| crystal | space group | case | method | remark | result |
|---|---|---|---|---|---|
| Ca2Cu3ZnGa4 | P-4m2 | - | BEEF-vdW | - | DOS near E_F (about ±0.4 eV) 0.407 states/eV per atom |
| D019 Mg3Y | #194 | neutral Mg vacancy (V_Mg), supercell size: 24 atoms | r2SCAN | - | DOS near E_F (about ±0.4 eV) 0.746 states/eV per atom |
| monoclinic InB5P3As3 | #8 | - | HSE06 | - | DOS near E_F (about ±0.4 eV) 0.094 states/eV per atom |
| monoclinic CuBSe2 | #12 | As substitutional on Se (As_Se) (4-fold site), 1 out of 16 | HSE06 | - | DOS near E_F (about ±0.4 eV) 0.155 states/eV per atom |
| 2H-NbSe2 | - | - | v2-sregTM | - | DOS near E_F (about ±0.4 eV) 0.729 states/eV per atom |
| tetragonal V3Pd2 | #139 | - | revTPSS | - | DOS near E_F (about ±0.4 eV) 0.897 states/eV per atom |
| hexagonal Sr2CoCuP2 | #187 | - | HSE12s | doubtful: the run may have ended in a false, metastable or unconverged electronic or spin state | DOS near E_F (about ±0.4 eV) 0.153 states/eV per atom; spin polarisation in the vicinity of the Fermi level -50.46 %; maximum site-projected spin moment 2.083 μ_B |
| cubic ZrFeCoGa | #216 | neutral Ga vacancy (V_Ga), supercell size: 32 atoms | r2SCAN | - | DOS near E_F (about ±0.4 eV) 0.782 states/eV per atom |
| orthorhombic Li2AuSn2 | #70 | - | HISS | - | DOS near E_F (about ±0.4 eV) 0.207 states/eV per atom |
| tetragonal SrPtGa6 | #123 | - | r2SCAN | - | DOS near E_F (about ±0.4 eV) 0.270 states/eV per atom |
| tetragonal Sc2Pd2Sn | #127 | Sb substitutional on Sn (Sb_Sn), 1 out of 6 | PBEsol | - | DOS near E_F (about ±0.4 eV) 0.560 states/eV per atom |
| orthorhombic GdPd2Si2 | #69 | - | BLYP+U | - | DOS near E_F (about ±0.4 eV) 0.503 states/eV per atom; spin polarisation in the vicinity of the Fermi level -4.69 %; maximum site-projected spin moment 6.900 μ_B |
| Hf2NiP | P-1 | - | r2SCAN | - | DOS near E_F (about ±0.4 eV) 0.571 states/eV per atom |
| CaVB4 | P6/mmm | neutral Ca vacancy, 24-atom cell | LDA | - | DOS near E_F (about ±0.4 eV) 0.281 states/eV per atom |
| monoclinic TaSn3S8 | #10 | P substitutional on S (P_S) (site 1 of 4), 1 out of 16 | HSE06+D3(BJ) | - | DOS near E_F (about ±0.4 eV) 0.215 states/eV per atom |
| tetragonal Ag3Cu5 | #99 | - | MS1 | - | DOS near E_F (about ±0.4 eV) 0.288 states/eV per atom |